Simulation summary

[PBEsol] vanadium dioxide(R), (100) surface plane, 6.8 Å thick: magnetic moment = 0.33 μ_B/atom
[MACE-MPA-0 (machine-learned potential)] Ta₂V in Fmmm, (001) surface plane, 6.6 Å thick: specific surface energy = 2.34 J m⁻²
[r2SCAN] KSb₂ in C2/m, (010) surface plane, 8.4 Å thick: E_vac − E_VBM = 4.00 eV
[PBE] TiWAl₄ in Amm2: a = 4.049 angstrom, lattice parameter b = 3.853 angstrom, lattice constant c = 11.96 angstrom
[RPBE] Cu₃TeS₃Cl in Cm, +0.5% biaxial strain in the (11-20) plane: calculated largest gap near E_F = 0.705 eV, calculated energy of the lowest unoccupied state relative to the highest occupied state = 0.705 eV
[rSCAN] α-scandium, (0001) surface plane, 20.3 Å thick: E_vac − E_F = 3.80 eV; vs experiment: Sc (hcp, P63/mmc): work function = 3.5 eV
[PET-OMat-S (machine-learned potential)] ThWB₄ in Cmmm, Ba on the Th site, 1-in-4 replacement: substitution energy = 3.79 eV
[PBEsol] zirconium nitride in P6₃/mmc, (10-10) surface plane, 8.2 Å thick: specific surface energy = 1.76 J m⁻²
[PBE] cubic lutetium dihydride, (111) surface plane, 8.7 Å thick: specific surface energy = 0.85 J m⁻²
[r2SCAN] zinc telluride in P6₃mc, neutral Te vacancy (site 2 of 2), 32-atom supercell, Te-rich conditions (remark: doubtful: it includes the strain energy of another functional's geometry): defect formation energy = 3.30 eV
[PBE] cadmium metastannate in C2/m (remark: doubtful): static relative permittivity = 12.9
[vdW-DF-cx] TlGaSSe in P3m1, Sb substituting for Se (next to 3 Ga), 1 in 8 (remark: doubtful: it includes the strain energy of another functional's geometry): substitution energy = 1.74 eV
[PBE0@PBE] HfSnS₄ in Imma, (110) surface plane, 7.7 Å thick: EA = 4.66 eV
[PBEsol] NaLiTaNbO6 in R3: ΔE_f = -2.66 eV/atom
[PBE] MgZn₃S₂Te₂ in P3m1, (11-20) surface plane, 10.4 Å thick: specific surface energy = 0.23 J m⁻²
[MACE-MPA-0 (machine-learned potential)] SnSi₂O₆ in C2, Ga on the Sn site, 1-in-4 replacement: substitution energy = 0.38 eV
[WC] BaSbCl in Cc (remark: doubtful: the gap is so narrow that the bands may be crossed or inverted): calculated minimum direct band gap = 0.341 eV
[PBEsol] tungsten mononitride in P6₃mc, (10-10) surface plane, 7.5 Å thick: specific surface energy = 1.63 J m⁻²
[PBEsol] alpha-titanium monoxide in C2/m, (100) surface plane, 9.7 Å thick: mean nearest-neighbour distance = 1.949 angstrom, height difference between the highest and lowest nuclei in the film = 8.527 angstrom, separation of the closest pair of atoms = 1.815 angstrom
[PET-OMat-S+D3(BJ) (machine-learned potential)] rocksalt cadmium sulfide, (001) surface plane, 13.6 Å thick: specific surface energy = 0.57 J m⁻²
[r2SCAN] Ruddlesden-Popper Sr2ZrO4 in I4/mmm: a = 4.123 angstrom, lattice constant c = 12.78 angstrom, ρ = 5.051 g cm⁻³, mean nearest-neighbour distance = 2.172 angstrom, average distance between each Sr atom and its closest neighbour = 2.401 angstrom
[LDA] MnHfO₃ in R3c, neutral interstitial Cu, calculated in a cell of 40 atoms: net spin magnetization integrated over the cell = 1 Bohr magnetons, largest single-site spin moment (m_max) = 3.717 Bohr magnetons
[PBE+D3(BJ)] Rb2CdICl3 in Immm: atomic volume = 36.0 Å^3/atom
[PBEsol] tungsten phosphide in I4₁md, (110) surface plane, 4.5 Å thick: E_vac − E_F = 4.94 eV
[HSE06@PBE] NaLiSe in F-43m, (110) surface plane, 13.8 Å thick (remark: doubtful: the cells may differ in a second way, such as a distortion that only some of them made, so their differences needn't come from the stated change): EA = 1.96 eV
[PBEsol] scandium aluminate in R3c, (11-20) surface plane, 7.7 Å thick (remark: doubtful: it includes the strain energy of another functional's geometry): specific surface energy = 1.81 J m⁻²
[PBE0@PBE] GeSi₂N₄ in P2₁/m: calculated largest gap near E_F = 5.753 eV, calculated energy of the lowest unoccupied state relative to the highest occupied state = 5.753 eV
[RPBE] NaKHCl in I-4m2 (remark: doubtful: the cell and its end members may not have kept one structure): E_mix (ref. NaKCl₂ and NaKH₂, both P4/mmm) = 28.34 meV atom⁻¹
[PBEsol] TaMo in Pm-3m, (110) surface plane, 4.5 Å thick: mean nearest-neighbour distance = 2.642 angstrom, height difference between the highest and lowest nuclei in the film = 2.103 angstrom, separation of the closest pair of atoms = 2.642 angstrom
[PBEsol] LiGaSeS in Cm (remark: doubtful: the gap is so narrow that the bands may be crossed or inverted): calculated band-gap energy = 0.12 eV
[LDA] Au₂AgSn in P-6m2: ΔE_f = 0.00 eV/atom
[PBE] CdAl₂HfO₆ in P-3m1, Cu on the Cd site, 1-in-4 replacement: net spin magnetization integrated over the cell = 0.992 Bohr magnetons, largest single-site spin moment (m_max) = 0.649 Bohr magnetons